Calculated properties

Compound	System	Method	Remark	Result
Ga2O3 with an amorphous structure	O atom (bonded to 3 Ga; 2.67 Å from the defect) at an O vacancy holding one H (charge +1; as H on metal; the missing O was bonded to 3 Ga; nearest metals Ga at 1.7 Å, Ga at 2.1 Å, Ga at 2.3 Å, Ga at 3.3 Å and Ga at 3.3 Å)	HSE06 on r2SCAN geometries	such values missed their lab check; a learned potential made the glass	¹⁷O NMR quadrupolar coupling parameter C_Q 6.73 MHz
amorphous InGaZnO4 of low density (4.75 g/cm³)	O atom (bonded to 3 In and 1 Zn; 2.61 Å from the defect) at an O vacancy (charge +2; the missing O was bonded to 2 In and 1 Ga; nearest metals Ga at 2.1 Å, In at 2.3 Å, In at 3.2 Å, In at 3.2 Å and Zn at 4.0 Å)	LAK on r2SCAN geometries	such values missed their lab check; a learned potential made the glass; includes a lasting rearrangement of the glass	¹⁷O NMR quadrupolar coupling parameter C_Q -2.83 MHz
a-Ga-Zn-O (cation ratio Ga:Zn = 1:5)	O atom (bonded to 4 Zn; 3.81 Å from the defect) at interstitial H (charge -1; as a hydroxyl; nearest metals Ga at 2.4 Å, Zn at 2.4 Å, Zn at 2.8 Å, Zn at 3.0 Å and Zn at 3.1 Å)	LAK on r2SCAN geometries	such values missed their lab check; a learned potential made the glass; metals trap two of the electrons, and in HSE06 such forms are almost never as stable as charge +1; includes a lasting rearrangement of the glass; the sign means little, as η is near 1	¹⁷O NMR quadrupolar coupling parameter C_Q 2.46 MHz
a-In-Ga-O (cation ratio In:Ga = 1:2)	O atom (bonded to 2 In and 1 Ga at 1.92 to 2.15 Å), undefected host, quenched structure no. 7	r2SCAN with semicore states	such values missed their lab check; a learned potential made the glass	¹⁷O NMR quadrupolar coupling parameter C_Q 4.22 MHz
a-Ga-Zn-O (cation ratio Ga:Zn = 2:1)	O atom (bonded to 3 Ga and 1 Zn; 2.58 Å from the defect) at an O vacancy holding one H (charge +1; as H on metal; the missing O was bonded to 3 Ga; nearest metals Ga at 1.7 Å, Ga at 2.1 Å, Ga at 3.0 Å, Ga at 3.0 Å and Zn at 3.1 Å)	r2SCAN	such values missed their lab check; a learned potential made the glass; the sign means little, as η is near 1	¹⁷O NMR quadrupolar coupling parameter C_Q -2.73 MHz; EFG tensor asymmetry 0.99
amorphous 10:1:1 indium-gallium-zinc oxide	O atom (bonded to 3 In and 1 Ga; 3.02 Å from the defect) at interstitial H (charge +1; as a hydroxyl; nearest metals In at 2.6 Å, Ga at 2.7 Å, In at 2.7 Å, In at 3.3 Å and In at 3.4 Å)	HSE06 on r2SCAN geometries	such values missed their lab check; a learned potential made the glass; includes a lasting rearrangement of the glass	¹⁷O NMR quadrupolar coupling parameter C_Q -3.37 MHz
amorphous In-Zn oxide (In:Zn = 5:1)	O atom (bonded to 4 In; 2.78 Å from the defect) at an O vacancy (charge +2; the missing O was bonded to 4 In; nearest metals In at 2.1 Å, In at 2.4 Å, In at 2.6 Å, In at 3.1 Å and In at 3.1 Å)	LAK on r2SCAN geometries	such values missed their lab check; a learned potential made the glass	¹⁷O NMR quadrupolar coupling parameter C_Q 2.99 MHz
amorphous 2:3:1 indium-gallium-zinc oxide	O atom (bonded to 2 In and 2 Ga; 2.77 Å from the defect) at an O vacancy (charge +2; the missing O was bonded to 1 In and 2 Ga; nearest metals Ga at 2.4 Å, In at 2.5 Å, Ga at 3.4 Å, In at 3.4 Å and Ga at 3.4 Å)	HSE06 on r2SCAN geometries	such values missed their lab check; a learned potential made the glass; includes a lasting rearrangement of the glass; the sign means little, as η is near 1	¹⁷O NMR quadrupolar coupling parameter C_Q 2.70 MHz
a-In-Zn-O (cation ratio In:Zn = 1:2)	O atom (bonded to 4 In at 2.15 to 2.20 Å), undefected host, quenched structure no. 4	r2SCAN with semicore states	such values missed their lab check; a learned potential made the glass	¹⁷O NMR quadrupolar coupling parameter C_Q -0.48 MHz
a-In-Ga-O (cation ratio In:Ga = 1:1)	O atom (bonded to 1 In and 2 Ga; 3.01 Å from the defect) at interstitial H (charge -1; as H on metal; nearest metals In at 1.8 Å, In at 2.0 Å, Ga at 3.1 Å, Ga at 3.5 Å and Ga at 3.7 Å)	r2SCAN	such values missed their lab check; a learned potential made the glass; usually not the lowest form at this charge	¹⁷O NMR quadrupolar coupling parameter C_Q 5.42 MHz; EFG tensor asymmetry 0.30
amorphous 3:1:1 indium-gallium-zinc oxide	O atom (bonded to 3 In; to 3 In and 1 Ga without the defect; 2.68 Å from the defect) at an O vacancy (charge +2; the missing O was bonded to 4 In; nearest metals In at 2.2 Å, In at 2.6 Å, In at 2.7 Å, In at 3.1 Å and In at 3.6 Å)	r2SCAN	such values missed their lab check; a learned potential made the glass	¹⁷O NMR quadrupolar coupling parameter C_Q 4.16 MHz; EFG tensor asymmetry 0.46
amorphous 2:1:3 indium-gallium-zinc oxide	O atom (bonded to 2 In and 2 Zn; 3.90 Å from the defect) at interstitial H (charge -1; as a hydroxyl; nearest metals Zn at 2.5 Å, Ga at 2.7 Å, Zn at 2.7 Å, In at 2.9 Å and In at 2.9 Å)	HSE06 on r2SCAN geometries	such values missed their lab check; a learned potential made the glass; it may ionize in a larger cell; metals trap two of the electrons, and in HSE06 such forms are almost never as stable as charge +1; includes a lasting rearrangement of the glass	¹⁷O NMR quadrupolar coupling parameter C_Q -1.93 MHz
amorphous 4:1:1 indium-gallium-zinc oxide	O atom (bonded to 4 In at 2.10 to 2.46 Å), undefected host, quenched structure no. 6	r2SCAN with semicore states	such values missed their lab check; a learned potential made the glass; the sign means little, as η is near 1	¹⁷O NMR quadrupolar coupling parameter C_Q 1.30 MHz
amorphous 2:1:1 indium-gallium-zinc oxide	O atom (bonded to 3 In and 1 Zn; 2.98 Å from the defect) at an O vacancy (charge 0; the missing O was bonded to 1 In and 2 Ga; nearest metals In at 1.6 Å, Ga at 1.7 Å, Ga at 2.2 Å, Zn at 3.4 Å and Zn at 3.5 Å)	LAK on r2SCAN geometries	such values missed their lab check; a learned potential made the glass; the sign means little, as η is near 1	¹⁷O NMR quadrupolar coupling parameter C_Q 1.70 MHz
amorphous In-Ga-Zn oxide (In:Ga:Zn = 1:4:1)	O atom (bonded to 3 Ga; 2.62 Å from the defect) at an O vacancy (charge +2; the missing O was bonded to 2 Ga and 1 Zn; nearest metals Ga at 1.6 Å, Ga at 2.4 Å, Zn at 2.7 Å, Ga at 3.0 Å and Ga at 3.5 Å)	LAK on r2SCAN geometries	such values missed their lab check; a learned potential made the glass; includes a lasting rearrangement of the glass	¹⁷O NMR quadrupolar coupling parameter C_Q 6.42 MHz
a-In-Zn-O (cation ratio In:Zn = 1:5)	O atom (bonded to 1 In and 2 Zn; 3.53 Å from the defect) at an O vacancy (charge +2; the missing O was bonded to 1 In and 3 Zn; nearest metals Zn at 1.7 Å, Zn at 1.9 Å, Zn at 2.5 Å, In at 2.7 Å and Zn at 3.3 Å)	LAK on r2SCAN geometries	such values missed their lab check; a learned potential made the glass; includes a lasting rearrangement of the glass	¹⁷O NMR quadrupolar coupling parameter C_Q -2.80 MHz